Relaxed structures from a DFT study of a vacancy of As next to interstitial H in AlAs (F-43m)

They can include metastable forms, forms that only their symmetry keeps from distorting, and reference structures, such as a clean host or a free molecule. Many lattices were held, and may come from another functional. Learned potentials proposed many of the starting structures, and made any amorphous part.

A supercell with the defect (32 Al, 31 As and 1 H atoms, charge -1, net moment 1 μB), relaxed in r2SCAN:
64
Lattice="0 0 11.3573 0 11.3574 0 -11.3574 0 0" pbc="T T T"
Al -8.499 2.841 0.024
Al -2.826 2.772 0.036
Al -5.667 5.685 0.018
As -9.947 1.413 1.409
As -4.29 1.408 1.44
As -1.415 4.232 1.425
As -9.927 7.073 1.429
As -4.257 7.099 1.445
As -1.45 9.905 1.384
As -7.123 9.951 1.396
As -7.082 4.272 1.452
Al -8.513 0.027 2.845
Al -5.722 8.532 2.841
Al -0.014 8.509 2.827
Al -2.84 11.352 2.819
Al -11.333 2.841 2.859
Al -5.631 2.934 2.932
Al -2.831 5.65 2.868
Al -8.452 5.714 2.905
As -1.432 1.42 4.247
As -9.961 9.951 4.234
As -4.29 9.975 4.219
As -7.091 1.467 4.266
As -9.905 4.272 4.276
As -1.421 7.091 4.266
As -4.281 4.436 4.419
As -7.007 7.102 4.351
Al -3.119 8.329 5.617
Al -8.517 8.532 5.636
Al -5.685 0.026 5.672
Al -8.425 2.934 5.726
Al -2.852 2.869 5.656
Al -11.34 5.684 5.691
Al -0.055 11.316 5.675
Al -5.226 6.375 6.131
As -1.549 9.818 7.027
As -9.918 1.408 7.067
As -4.26 1.438 7.098
As -1.339 4.177 7.092
As -6.938 4.437 7.076
As -9.913 7.099 7.1
As -7.138 9.975 7.067
H -3.882 6.038 7.475
Al -5.74 8.329 8.238
Al -11.322 2.772 8.53
Al -5.701 2.87 8.506
Al -8.489 5.65 8.526
Al -0.051 8.485 8.47
Al -2.874 11.295 8.483
Al -8.538 11.352 8.517
Al -2.8 5.451 8.558
As -4.33 9.818 9.809
As -7.11 1.42 9.925
As -1.439 1.362 9.918
As -9.932 4.232 9.942
As -1.463 7.046 9.894
As -7.091 7.091 9.936
As -9.973 9.905 9.907
As -4.265 4.177 10.019
Al -8.53 8.509 11.343
Al -2.887 8.485 11.307
Al -5.683 11.316 11.303
Al -0.009 11.326 11.349
Al -0.006 5.657 11.352

A supercell with the defect (32 Al, 31 As and 1 H atoms, charge -1, net moment 1 μB), relaxed in HSE06:
64
Lattice="0 0 11.3573 0 11.3574 0 -11.3574 0 0" pbc="T T T"
Al -8.497 2.839 0.024
Al -2.826 2.769 0.037
Al -5.665 5.683 0.017
As -9.948 1.413 1.41
As -4.292 1.408 1.441
As -1.415 4.23 1.427
As -9.925 7.074 1.431
As -4.257 7.099 1.445
As -1.451 9.905 1.384
As -7.123 9.952 1.395
As -7.08 4.271 1.452
Al -8.513 0.027 2.845
Al -5.722 8.531 2.84
Al -0.014 8.509 2.826
Al -2.84 11.353 2.819
Al -11.334 2.839 2.861
Al -5.63 2.936 2.935
Al -2.833 5.648 2.869
Al -8.453 5.712 2.904
As -9.962 9.952 4.234
As -4.29 9.974 4.219
As -1.434 1.421 4.251
As -7.091 1.468 4.266
As -9.906 4.272 4.277
As -7.008 7.1 4.349
As -1.421 7.089 4.265
As -4.287 4.446 4.427
Al -3.125 8.32 5.611
Al -8.518 8.531 5.635
Al -5.685 0.026 5.673
Al -8.422 2.936 5.727
Al -2.854 2.873 5.658
Al -11.341 5.683 5.693
Al -0.059 11.313 5.677
Al -5.24 6.377 6.117
As -1.555 9.808 7.023
As -9.917 1.409 7.065
As -4.26 1.437 7.098
As -1.339 4.177 7.095
As -6.93 4.446 7.07
As -9.913 7.099 7.1
As -7.139 9.974 7.066
H -3.862 6.078 7.495
Al -5.747 8.32 8.232
Al -11.321 2.769 8.531
Al -5.7 2.873 8.504
Al -8.488 5.648 8.525
Al -0.051 8.485 8.471
Al -2.875 11.289 8.482
Al -8.538 11.354 8.517
Al -2.794 5.458 8.563
As -4.334 9.808 9.802
As -7.107 1.421 9.923
As -1.44 1.359 9.917
As -9.931 4.23 9.942
As -1.454 7.045 9.903
As -7.091 7.089 9.936
As -9.973 9.906 9.906
As -4.262 4.176 10.018
Al -8.53 8.51 11.342
Al -2.887 8.485 11.306
Al -5.68 11.313 11.299
Al -0.009 11.326 11.349
Al -0.002 5.655 11.356

A supercell with the defect (32 Al, 31 As and 1 H atoms, charge -1, net moment 1 μB), relaxed in PBEsol:
64
Lattice="0 0 11.3573 0 11.3574 0 -11.3574 0 0" pbc="T T T"
Al -8.496 2.839 0.025
Al -2.826 2.769 0.036
Al -5.661 5.686 0.02
As -9.948 1.413 1.409
As -4.295 1.406 1.439
As -1.416 4.23 1.428
As -9.927 7.069 1.43
As -1.452 9.903 1.384
As -7.121 9.951 1.399
As -7.079 4.271 1.451
As -4.252 7.1 1.451
Al -8.511 0.029 2.847
Al -5.723 8.526 2.847
Al -0.014 8.51 2.827
Al -2.84 11.352 2.819
Al -11.333 2.839 2.861
Al -5.629 2.936 2.937
Al -8.453 5.71 2.904
Al -2.828 5.651 2.876
As -9.959 9.951 4.236
As -4.287 9.971 4.224
As -1.436 1.421 4.25
As -7.09 1.467 4.268
As -9.906 4.271 4.278
As -1.422 7.098 4.278
As -4.298 4.455 4.434
As -6.999 7.079 4.358
Al -3.146 8.305 5.629
Al -8.511 8.526 5.634
Al -5.683 0.025 5.675
Al -8.42 2.936 5.728
Al -2.858 2.876 5.654
Al -11.337 5.686 5.696
Al -0.062 11.31 5.677
Al -5.236 6.374 6.122
As -1.563 9.803 7.017
As -9.918 1.407 7.062
As -4.258 1.44 7.099
As -1.34 4.178 7.093
As -6.923 4.455 7.06
As -9.906 7.1 7.105
As -7.134 9.971 7.07
H -3.874 6.108 7.482
Al -5.729 8.305 8.211
Al -11.321 2.769 8.531
Al -5.703 2.876 8.5
Al -8.481 5.651 8.53
Al -0.053 8.487 8.468
Al -2.875 11.288 8.482
Al -8.538 11.352 8.517
Al -2.796 5.464 8.561
As -4.34 9.803 9.794
As -7.107 1.421 9.921
As -1.441 1.358 9.916
As -9.93 4.23 9.941
As -1.456 7.05 9.901
As -7.079 7.098 9.936
As -9.973 9.903 9.905
As -4.264 4.178 10.017
Al -8.529 8.511 11.344
Al -2.89 8.487 11.304
Al -5.68 11.31 11.295
Al -0.008 11.325 11.349
Al -0.005 5.655 11.353

A supercell with the defect (32 Al, 31 As and 1 H atoms, charge -1, net moment 1 μB), relaxed in RPBE:
64
Lattice="0 0 11.3573 0 11.3574 0 -11.3574 0 0" pbc="T T T"
Al -8.495 2.839 0.025
Al -2.825 2.769 0.037
Al -5.663 5.689 0.017
As -9.948 1.413 1.409
As -4.296 1.406 1.44
As -1.416 4.231 1.43
As -9.924 7.072 1.433
As -1.453 9.903 1.382
As -7.122 9.951 1.397
As -7.078 4.272 1.451
As -4.253 7.1 1.451
Al -8.511 0.029 2.847
Al -5.725 8.526 2.847
Al -0.018 8.509 2.829
Al -2.84 11.35 2.819
Al -11.332 2.839 2.862
Al -5.626 2.941 2.938
Al -2.831 5.649 2.878
Al -8.45 5.711 2.907
As -9.96 9.951 4.235
As -4.289 9.97 4.225
As -1.436 1.42 4.25
As -7.091 1.472 4.267
As -9.906 4.273 4.279
As -1.43 7.1 4.282
As -4.299 4.457 4.44
As -6.994 7.077 4.364
Al -3.158 8.302 5.639
Al -8.511 8.526 5.632
Al -5.685 0.027 5.673
Al -8.419 2.941 5.732
Al -2.858 2.874 5.653
Al -11.34 5.689 5.695
Al -0.064 11.308 5.679
Al -5.221 6.386 6.137
As -1.566 9.801 7.017
As -9.917 1.407 7.061
As -4.258 1.439 7.099
As -1.34 4.177 7.092
As -6.917 4.457 7.058
As -9.907 7.1 7.105
As -7.133 9.97 7.069
H -3.873 6.095 7.484
Al -5.718 8.302 8.199
Al -11.32 2.769 8.532
Al -5.704 2.874 8.499
Al -8.48 5.649 8.527
Al -0.055 8.487 8.466
Al -2.874 11.288 8.483
Al -8.539 11.35 8.518
Al -2.8 5.462 8.557
As -4.34 9.8 9.791
As -7.107 1.42 9.921
As -1.441 1.358 9.917
As -9.928 4.231 9.942
As -1.46 7.047 9.897
As -7.076 7.1 9.928
As -9.975 9.903 9.904
As -4.266 4.178 10.017
Al -8.528 8.51 11.34
Al -2.891 8.487 11.302
Al -5.678 11.308 11.293
Al -0.008 11.325 11.35
Al -0.005 5.658 11.353
